First-principles data

Compound, Symmetry, System, Method, Remark, Result
Si(110) slab with H atoms on the remaining surface sites, -, "cell's unreacted Si-H bonds (8, held in place) around the step SiH3Cl(g) → SiH3* + Cl* (at two bonded surface atoms (bare Si and bare Si)), A_cell = 1.3 nm²", PBEsol Born charges, "not checked against measurements; rough, from few k-points", total integrated IR intensity of their stretching bands before the step (out-of-plane polarization) 60 km/mol
methylated amorphous SiO₂ with 2.8 Si-CH₃/nm² and 1.4 OH/nm² (model of SiOCH), -, "reaction O-H* + Ru(PhEt)(Et-chd) → O-Ru(PhEt)(Et-chd·H)* (Ru(PhEt)(Et-chd) = (1-ethyl-1,4-cyclohexadiene)(ethylbenzene)ruthenium) at a full inhibitor layer of butylphosphonic acid (bound by BuPO3H2 + OH* → PC4H10O3* + H2O; 0.7 per nm²), slab cell with a surface area of 1.45 nm²", r2SCAN+rVV10, not checked against measurements; one patch of a glass that a learned potential made; the slab may have a lower form, "ΔE‡ relative to the separated reactants 0.96 eV; Ea from the adsorbed state 1.84 eV; increase in TS energy caused by the inhibitor, relative to the uninhibited surface, each at its best site 0.47 eV; reaction energy before product desorption, relative to the separated reactants 0.00 eV"
4H-silicon carbide, -, "palladium at the silicon position, most stable configuration of each charge state", DD-r2SCAN, not checked against measurements, "Ω_rel at q = 0 6.4 Å^3; slope of the defect formation energy versus biaxial strain in the (001) plane (tensile positive) for charge state 0 -136 meV/%; strain derivative of the defect formation energy for uniaxial stress along [100] (tensile strain positive), charge state 0, minimum over defect orientations -66 meV/%; rate of change of the formation energy with uniaxial-stress tensile strain along [100], q = 0, highest value over orientations -32 meV/%"
Cl on O's site in amorphous In2O3, -, "at an O site originally bonded to In at 2.05 Å, In at 2.11 Å, In at 2.20 Å, In at 2.23 Å", HSE06, a learned potential made the glass; not checked against measurements; one site in one model, "energy of reaction of ½Cl₂ with the oxygen vacancy of charge 0 to give a filled site of charge +1 (Fermi level at the bottom of the conduction band, negative if energetically favourable) -1.30 eV; energy of reaction of ½Cl₂ with the oxygen vacancy of charge +2 to give a filled site of charge +1 (Fermi level at the bottom of the conduction band, negative if energetically favourable) -1.04 eV"
gas-phase reaction SbH2(OEt) → SbH3 + MeCHO, -, -, PBE0-D3(BJ), -, magnitude of the imaginary frequency at the transition state 895 1/cm; C-H distance of the breaking bond at the TS 1.385 Å; Sb-O distance of the breaking bond at the TS 2.311 Å; Sb-H distance of the forming bond at the TS 1.890 Å
interstitial O in amorphous In-Ga-Zn oxide (In:Ga:Zn = 2:1:3), -, "at a site where it rests at charge 0 as a peroxide ion, with O bonded to Ga at 1.91 Å, In at 2.38 Å, and O bonded to Zn at 2.01 Å, Zn at 2.02 Å, Zn at 2.15 Å", r²SCAN, "a learned potential made the glass; not checked against measurements, and a related check on crystals missed; a single hole may be bound too weakly; one site in one model; includes a lasting rearrangement of the glass", effective correlation energy U -0.19 eV
C interstitial at the asymmetric Σ17 (1 5̄ 5)/(7̄ 1̄ 1) grain boundary in bcc Mo (misorientation 61.9°), -, "site at rank 14 of 64 in descending stability according to a machine-learned interatomic potential, solute atoms per area 0.71 nm⁻²", PBEsol, not checked against measurements, solute energy relative to that at its most favourable site in bulk Mo (negative values indicate a segregation tendency) -1.60 eV
periclase (magnesium oxide), -, chlorine at the oxygen position, DD-RSH-CAM, a further charge may be stable; this method missed its lab check, most positive stable charge state 1 e; lowest charge state that is stable 0.00 e
pristine W(110), -, "reaction [C2H3O2]* + HfCp2Me2 → Me* + [C2H3O2]Hf(C5H5)2Me* (HfCp2Me2 = bis(cyclopentadienyl)dimethylhafnium) at a full inhibitor layer of acetic acid (bound by AcOH → C2H3O2* + ½ H2; 7.4 per nm²), slab cell with a surface area of 1.48 nm²", rev-vdW-DF2//r2SCAN+rVV10, "not checked against measurements; from a constrained structure, not a true saddle", ΔE‡ relative to the separated reactants 7.05 eV; Ea from the adsorbed state 7.45 eV
"bare, unpassivated (0001) surface of the α polymorph of Al₂O₃", -, "surface Al atom (bonded to 3 O, and to Cl of the adsorbate; 0.5 Å above the adsorbate-free surface's top heavy atom) beside intact adsorbed BCl3, surface coverage 0.73 nm⁻²", HSE06 ΔSCF on r2SCAN+rVV10 geometries, "its lab check passed, but had no case like this; at best metastable, as a reacted form is lower; a bond of the surface opens", Al 2p3/2 chemical shift referenced to the substrate's own Al 2p3/2 line 0.97 eV
TiSi₂ (titanium disilicide), "Cmcm, no. 63", "titanium atoms randomly occupying silicon lattice sites, 18% of Si sites, equivalent to 12.1 per 100 total lattice sites, no thermal vibrations, isotropic average", LDA + Kubo-Greenwood on PBEsol geometries, "not checked against measurements; a cell changed shape, which a film might not allow", residual (zero-temperature) resistivity 192 μΩ-cm; concentration-normalised residual resistivity of the defects 16 μΩ cm per % of sites
gas-phase dissociative ionization e⁻ + SbH2(NHMe) → SbH2 + NHMe⁺ (rearranged) + 2 e⁻, -, -, ωB97M-V//ωB97X-D3(BJ), not checked against measurements, thermochemical threshold at 0 K 8.22 eV
α-Ga2O3, R-3c, "interstitial Na, with the pure elements as reservoirs", r2SCAN with HSE06 band edges, a lower state may be missing; not checked against measurements, formation energy (EF = Eg/2) 0.46 eV; ground-state defect charge for EF − EV = Eg/2 1 e
elementary step SiBr₂I₂* → SiBrI₂* + Br* on the Si-terminated (210) surface of TiSi (cell with b < c < a), -, -, rev-vdW-DF2, not checked against measurements; an adsorbate has partly split, ΔrE for separately adsorbed species -0.89 eV
bare Ru(0001), -, "P atom (bonded to 3 Ru of the surface) of reacted PH3 (split into P (on Ru) and 3 × H (on Ru)), coverage 0.99 per nm²", PBEsol ΔSCF on r2SCAN+rVV10 geometries, "its lab check passed, but had no case like this; other products may be lower", "P 2p3/2 core-level binding energy (CLBE, Fermi-level reference, aligned to one measured peak) 128.40 eV"
"monoclinic HfO₂(010) slab contacted on both sides by TiN(001), with a surplus of 7.5 O atoms nm⁻²", -, O atom (bonded to 1 Ti at 1.78 Å and 1 Hf at 1.96 Å with an angle of 127°; 1.6 Å into the monoclinic HfO2(010) from the electrode's outer plane) in a stack, r2SCAN ΔSCF, atoms' shifts narrowly missed their lab check; one small model of the interface; the shift's zero is unsure by a few tenths of an eV, O 1s XPS chemical shift referenced to the average binding energy of sites 3 to 5.5 Å from the metal in monoclinic HfO₂(010) -1.22 eV
amorphous InGaZnO4 (cooled at 270 K/ps), -, "O atom (bonded to 3 In and 1 Zn; 3.07 Å from the defect) at an O vacancy (charge 0; the missing O was bonded to 2 In, 1 Ga and 1 Zn; nearest metals Ga at 1.6 Å, In at 1.9 Å, Zn at 2.0 Å, In at 2.3 Å and In at 3.6 Å)", r²SCAN, not checked against measurements; a learned potential made the glass; with the core hole its sign may differ, "ΔEB(O 1s, initial state) with respect to the pristine-film O average -0.22 eV; initial-state contribution to the O 1s binding energy shift, referenced to the same atom with no defect present 0.16 eV"
rhombohedral YOF, R-3m, interstitial N, r2SCAN with HSE06 band edges, a lower state may be missing; a further charge may be stable; the carriers may be the host's own; a charge may not be stable, most positive stable charge state 3 e
m-zirconia, -, "oxygen vacancy defect, net charge +2, at the O lattice position having 3 Zr atoms 2.05 to 2.16 Å away", r²SCAN, "such values missed their lab check, which had only other elements", "zirconium 3d initial-state core-level shift (CLS) in binding energy with respect to the pristine crystal, for the one atom with the lower value among 2 inequivalent types 2.3 Å from the center of the defect 0.38 eV; zirconium 3d initial-state chemical shift in binding energy, referenced to the perfect lattice and averaged over the 2 atoms in the higher-valued of 2 distinct sets lying 2.3 Å from the centre of the defect 0.46 eV; ΔEB(Zr 3d) w.r.t. perfect bulk (initial-state approx., 1 atom, 3.6 Å from defect center) 0.37 eV; ΔEB(Zr 3d) w.r.t. perfect bulk (initial-state approx., 1 atom, 4.3 Å from defect center) 0.53 eV; ΔEB(Zr 3d) w.r.t. perfect bulk (initial-state approx., 1 atom, 4.6 Å from defect center) 0.53 eV"
the second transition state in the aqueous cleavage of the Si-O bond of Si(CH3)(OH)2-OH (a cluster model of a low-k organosilicate) by H3PO4, -, "3 further explicit waters, etchant at 1 mol/L, associative path; at this point: Si-O breaks", B3LYP-D4/C-PCM, -, internuclear distance of the scissile Si–O bond to the leaving group 2.388 Å; abs(ν_imag) 87 1/cm
dissociation step *CH₃C(CH)O → *CH₃CO + *CH on the (111) facet of Ir, -, -, harmonic transition-state theory on RPBE//rev-vdW-DF2, -, "log10(kf/s⁻¹) at 200 °C 5.1; log10(kf/s⁻¹) at 300 °C 6.4; log10(kf/s⁻¹) at 400 °C 7.3; common logarithm of the rate constant of the back reaction in s⁻¹ per site, at 300 °C and unit coverages 1.8"
a-InGaZnO (In:Ga:Zn = 10:1:1), -, "O atom (bonded to 4 In; 3.33 Å from the defect) at interstitial H (charge -1; as a hydroxyl; nearest metals Ga at 2.4 Å, In at 2.4 Å, Zn at 2.6 Å, In at 2.8 Å and In at 3.1 Å)", LAK on r2SCAN geometries, "such values missed their lab check; a learned potential made the glass; metals trap two of the electrons, and in HSE06 such forms are almost never as stable as charge +1; includes a lasting rearrangement of the glass", ¹⁷O QCC (C_Q) 1.49 MHz
amorphous Si3N4 with 4.3 F and 4.3 NH per nm², -, "reaction F* + MoCl5 → Cl* + MoFCl4, 1.16 nm² cell", rev-vdW-DF2//r2SCAN+rVV10, not checked against measurements; its edge-sharing tetrahedra may be unusually reactive; one patch of a glass that a learned potential made; the slab has a lower form, "reaction energy before product desorption, relative to the separated reactants 0.02 eV; reaction energy including product desorption, relative to the separated reactants 0.45 eV; desorption energy E_des of the gas-phase product 0.43 eV"
baddeleyite-type hafnium oxide, -, "tantalum at the hafnium position, charge 0, spin 1/2, about C1 symmetry, nucleus: O with 1 Ta at 2.01 Å and 2 Hf at 2.07 to 2.13 Å, 2.01 Å from the atom with the most spin", PBEsol on HSE06 geometries, -, ¹⁷O hyperfine coupling (Axx + Ayy + Azz)/3 3.97 MHz; b(¹⁷O) in A∥ = a + 2b -2.55 MHz; CQ(¹⁷O) -1.36 MHz; integrated spin magnetization in the atom's Voronoi volume 0.030 electrons